{"formula": "2 H added to a regular As-As bond near the interface of Al₂O₃ on the As-terminated (001) face of In₀.₅Ga₀.₅As", "case": "1.2 Å into In₀.₅Ga₀.₅As from its As-terminated (001) underside, which forms interface 2 with Al₂O₃", "xc": "hybrid DFT (HSE06)", "remark": "one site in one model; this method missed its lab check", "isotropic hyperfine coupling constant A_iso of the 75As nucleus with the most spin density, charge state +1 [MHz]": 72.1}